First-principles data

Task: estimate the HSE06 hybrid DFT result for La incorporated on the Hf sublattice in monoclinic HfO<sub>2</sub> (spin state with total moment 1 μB for defect charge 0 and 0 μB for defect charge -1) (remark: the host also self-traps holes; such energies were too low in their lab check).
Answer: vertical optical transition energy for hole ionization at q = 0 2.31 eV